Formula & Space group & Case & experiment & Theory & Remark & Surface energy [J/m2] \\
\hline
(103) Cd2 S1 Te1 surface & I4̄2d & - & - & r²SCAN & - & 0.44 \\
(011̄2) Ag3 Au3 Nb2 Te8 surface & R3m & - & - & r2SCAN+rVV10 & may be polar & 0.50 \\
LaGa6 & P4/mmm & (100) surface & - & r²SCAN & - & 0.75 \\
zinc-blende BP & F-43m & (211) surface & - & r2SCAN+rVV10 & may be polar & 2.67 \\
CaNb3In2 & P4/mmm & (001) surface & - & r²SCAN & - & 1.04 \\
(211) C1 Si7 surface & P4̄3m & - & - & r²SCAN & - & 1.23 \\
Li2Ti3Pt2AuIn3 & I-4m2 & (110) surface & - & r²SCAN & - & 1.72 \\
(011̄4) Cl2 Mg1 S2 Se4 Sn3 surface & P3̄m1 & - & - & r2SCAN+rVV10 & - & 0.41 \\
LiAg11Au4 & I4/mmm & (111) surface & - & r²SCAN & - & 0.92 \\
(0001) Cu4 Ge3 Li7 Mg1 Si1 surface & R3m & - & - & r2SCAN+rVV10 & - & 0.93 \\
(110) Ba3 Bi1 C4 Cs4 F3 O12 Se1 surface & Pmm2 & - & - & r2SCAN+rVV10 & - & 0.40 \\
Mg4V6N12Te & I-43m & (310) surface & - & r²SCAN & may be polar & 1.53 \\
(110) Ca1 Te3 Tl4 surface & I4/mcm & - & - & r2SCAN+rVV10 & - & 0.38 \\
Y2TiNb3N8 & Cm & (203) surface & - & r²SCAN & - & 1.60 \\
BiAsTe2S & R3m & (0001) surface & - & r2SCAN+rVV10 & - & 0.17 \\
Sb4O4BrF3 & Pc & (100) surface & - & r2SCAN+rVV10 & - & 0.14 \\
(110) Bi2 In1 Li3 surface & I4̄2d & - & - & r2SCAN+rVV10 & - & 0.51 \\
(102) Ag4 Au5 Fe2 Ir1 surface & P4/mmm & - & - & r²SCAN & - & 1.38 \\
(0001) Po1 S2 surface & R3̄m & - & - & r2SCAN+D4 & - & 0.12 \\
(001) O2 Si1 surface & Cc & - & O2 Si1 (phase not stated): mean surface energy = 0.2577 J/m² (powder, filler surface in air, sum of dispersion and polar components, gravimetric wetting measurement) & r²SCAN & may be polar & 1.43 \\
WNiB2 & Pmma & (013) surface, no spin & - & r²SCAN & - & 2.57 \\
(100) Mo2 Ru1 Ti1 U8 surface & Pmmm & - & - & LDA & - & 2.62 \\
(101̄0) Cu2 Ge1 surface & P6̄2m & - & - & r²SCAN & perhaps lowered by a distortion & 0.51 \\
La2Si2P5H & P21 & (100) surface & - & r²SCAN & - & 0.69 \\
(201) Ru1 Si1 Ti1 surface & Pnma & - & - & r²SCAN & - & 2.32 \\
(100) Ga2 Se5 surface & I4/m & - & - & r²SCAN & - & 0.18 \\
(0001) Mg2 N2 Zn1 surface & P6₃/mmc & - & - & r²SCAN & may be polar & 1.56 \\
(123̄2) Cu3 Y2 Zn14 surface & R3̄m & - & - & r²SCAN & - & 1.41 \\
(100) Ge1 O4 Si1 surface & Cmmm & - & - & r²SCAN & - & 1.28 \\
(102) Al4 Mg1 Te7 surface & C2 & - & - & r²SCAN & - & 0.40 \\
(112̄3) Al4 Ga1 Sb5 surface & R3m & - & - & r2SCAN+rVV10 & - & 0.84 \\
(421̄) Bi1 Lu7 Mo4 O24 surface & C2 & - & - & r2SCAN+U & - & 0.86 \\